β-Ga2O3 [C2/m], Be-Sn pair (Be_Ga–Sn_Ga), in its lowest form at each charge by hybrid DFT (HSE06) (remark: the supercell may bias an open shell's anisotropy; not checked against measurements) → minimum principal component of the elastic dipole tensor, charge state +1, Fermi level at the valence band maximum (positive for expansion) -2.0 eV, middle eigenvalue of the elastic dipole tensor, charge state +1, E_F at the valence band maximum (positive for lattice expansion) -1.2 eV, maximum eigenvalue of the elastic dipole tensor P_ij for q = +1 and E_F = E_VBM (positive = expansive) 2.8 eV
the reaction CHCHCCHC* → CHCCHC* + CH* on Rh(100) by optB88-vdW//rev-vdW-DF2 (remark: not checked against measurements) → reaction energy at infinite separation of the adsorbed species -0.46 eV
the reaction HfCl4* + SiCl3* → HfCl3* + SiCl4* on Si-terminated HfSi(210) (axes b < c < a) by RPBE//rev-vdW-DF2 (remark: further bonds break past the saddle) → activation barrier with respect to the separately adsorbed reactants 2.14 eV
the aqueous cleavage of the Si-Si bond of Si(OH)3-SiH(SiH3)2 (a cluster model of silicon) by OH⁻, 3 further explicit waters, etchant at 1 mol/L, associative path by ωB97M-V/SMD//B3LYP-D4 (remark: this method missed its lab check) → electronic energy ΔE of the prereaction complex referenced to the free reactants -98.7 kJ mol⁻¹, ΔE_elec of TS1 (Si–O formation, H transfer) vs. separated reactants -47.9 kJ mol⁻¹, electronic energy change from the separated reactants to the first intermediate (adduct) -79.5 kJ mol⁻¹, second-transition-state electronic energy ΔE measured from the isolated reactants (Si–Si bond scission) -75.5 kJ mol⁻¹, electronic energy of the post-cleavage intermediate Int2 (new ligand on the central atom) relative to the separated-reactant asymptote -127.9 kJ mol⁻¹, electronic energy ΔE of the third TS (transfer of H) measured from the isolated reactants -95.5 kJ mol⁻¹
an O vacancy with 2 La in place of Hf and Zr beside it near the interface of orthorhombic Hf0.5Zr0.5O2(100) on amorphous Al2O3, 0.0 Å into the amorphous Al2O3 from interface 1 by HISS (remark: one site in one model; the same calculation in HSE06 missed its lab check) → position of the 0/-1 level above the valence-band top of orthorhombic Hf0.5Zr0.5O2 5.62 eV, position of the -1/-2 level above the valence-band top of orthorhombic Hf0.5Zr0.5O2 5.90 eV
perovskite PbTiO3 with 6 Ti replaced by Zr in a supercell of 8 formula units, one quasi-random cell, stress-free, space group Cc, pseudocubic axes a ≤ b ≤ c by DFT (PBEsol) (remark: not checked against measurements; the cell is polar, so this may be a frozen ferroelectric's response; includes local shifts around the defects) → ionic contribution to the polarization based on formal charges 43.0 μC/cm2
cubic Y2O3 [Ia-3], F on O's site next to Ge on Y's site, in its lowest form at each charge by DFT (r2SCAN) (remark: not checked against measurements) → relaxation volume at charge +2, Fermi level at the top of the valence band -9.0 Å3, Ω_rel for q = +2 with E_F at the conduction-band minimum -0.3 Å3, biaxial strain coefficient of the defect formation energy ((001) plane, tensile positive), lowest value over all orientations, charge state +2, Fermi energy at the valence-band edge 59 meV/%, largest (most positive) strain derivative of the formation energy among defect orientations, (001) biaxial tension, charge state +2, Fermi level at the valence band maximum 95 meV/%, rate of change of the formation energy with uniaxial-stress tensile strain along [110], q = +2, Fermi energy at the valence band edge, lowest value over orientations 4 meV/%, maximum strain derivative of the defect formation energy over orientations, uniaxial tension along [110], charge state +2, Fermi level at the VBM 47 meV/%
elementary step Al(CH3)2(Cp)* -> Al(CH3)2* + (Cp)* on the Al/Ni-terminated NiAl(110) slab by r2SCAN+rVV10//rev-vdW-DF2 (remark: the same calculation in rev-vdW-DF2 missed its lab check; an adsorbate's ring lies on the surface, and has nearly left its metal; no saddle was found on the path) → barrier along the proposed path, relative to the adsorbed reactant 0.10 eV
indium zinc oxide (amorphous, 2 In per 1 Zn), Zn atom (bonded to 5 O at 1.89 to 2.27 Å), defect-free, quenched sample 6 by r2SCAN with semicore states (remark: such values missed their lab check; a learned potential made the glass) → ⁶⁷Zn quadrupole coupling constant (C_Q) -27.6 MHz
interstitial H in amorphous InGaZnO4 of low density (4.75 g/cm³), 168-atom sample no. 1 by HSE06 + transition-state theory with r2SCAN prefactors (remark: a learned potential made the glass; the activation energy is too high, to judge by measurements) → log10 of the defect diffusivity in cm²/s, charge +1, 100 °C -15.7
cubic FeAl [Pm-3m], (211) surface plane, 16.2 Å slab, relaxed in the 1×1 cell, a cut that shares one atomic plane's atoms between the two sides, with Al outermost on one side and Fe on the other, on the side cut with Al outermost, for the outermost Al atom by DFT (r2SCAN) (remark: a lower, probably false magnetic state was set aside) → atomic displacement along the outward surface normal from the bulk-truncated position -0.05 Å, in-plane displacement from the bulk position 0.54 Å, q_Bader 1.17 e, closest Al-Fe contact 2.32 Å
zinc-blende GaP [F-43m], N on P's site next to S on P's site, charge 0, spin 1/2, about Cs symmetry, nucleus: Ga with 3 P at 2.34 to 2.35 Å and 1 S at 2.40 Å, 4.31 Å from the atom with the most spin by DD-PBE0 on HSE06 geometries (remark: this charge is never the stable one) → integrated spin magnetization in the atom's Voronoi volume 0.036 electrons
HfZrO4 [Pc], Al-W pair (Al_Zr–W_Hf), an ordered alloy, in its lowest form at each charge by DD-r2SCAN (remark: not checked against measurements) → relaxation volume at charge +1, Fermi level at the top of the valence band -8.1 Å3, Ω_rel for q = +1 with E_F at the conduction-band minimum -5.9 Å3, formation energy shift per percent of tensile biaxial (001) strain, q = +1, at E_F = E_V 145 meV/%, strain derivative of the defect formation energy under uniaxial tension along [100], charge state +1, Fermi level at the VBM -42 meV/%
indium gallium oxide (amorphous, 1 In per 2 Ga), O atom (bonded to 3 In; to 4 In without the defect; 3.12 Å from the defect) at interstitial H (charge -1; as a hydroxyl; nearest metals Ga at 2.5 Å, In at 2.7 Å, Ga at 3.1 Å, In at 3.2 Å and Ga at 3.2 Å) by HSE06 on r2SCAN geometries (remark: such values missed their lab check; a learned potential made the glass; the structure isn't a minimum in HSE06; metals trap two of the electrons, and in HSE06 such forms are almost never as stable as charge +1; includes a lasting rearrangement of the glass) → C_Q(¹⁷O) 5.53 MHz
interstitial oxygen close to the interface of m-HfO2(001) with amorphous SiO2, 6.3 Å into the monoclinic HfO2 from interface 1, bonded to 3 Hf + 1 O at charge +2, bonded to 3 Hf at charge -2 by DFT (r2SCAN) (remark: one site in one model; the same calculation in HSE06 missed its lab check) → effective U for charge state +1 -0.26 eV, effective U for charge state 0 1.11 eV
aqueous-phase Si–N bond cleavage by H2O in the silicon nitride model cluster Si(OH)3-NHSiH3, 6 further explicit waters, in pure water, associative path by LC-ωPBE-D3(BJ)/SMD//B3LYP-D4 (remark: this method missed its lab check) → Gibbs free energy of association of the separated reactants into the reactant complex at 25 °C 11.6 kJ mol⁻¹, relative Gibbs energy of TS1 (Si-O formation, 25 °C, separated reactants taken as zero) 67.4 kJ mol⁻¹, free energy ΔG of the reaction intermediate referenced to infinitely separated reactants (adduct, 25 °C) 64.2 kJ mol⁻¹, free energy of the second transition state (Si–N bond breaking) relative to the isolated reactants at 25 °C 70.9 kJ mol⁻¹, Gibbs energy ΔG of the post-reactive complex relative to the reactants at infinite separation (25 °C) -15.3 kJ mol⁻¹